HSE06 predicts that an interstitial Ti atom in diamond cubic Si (space group No. 227) (in its lowest form at each charge) has a diagonal component of the isotropic elastic dipole tensor, P$_{11}$ = P$_{22}$ = P$_{33}$ (charge state +1, E$_F$ at VBM, positive for lattice expansion) of 5.4 eV.
DD-r2SCAN gives an interstitial Zn atom in zinc-blende Si$_{0.5}$Ge$_{0.5}$ (space group No. 216) (an ordered alloy, in its lowest form at each charge) (remark: not checked against measurements) a diagonal component of the isotropic elastic dipole tensor, P$_{11}$ = P$_{22}$ = P$_{33}$ (charge state +2, E$_F$ at VBM, positive for lattice expansion) of 7.2 eV.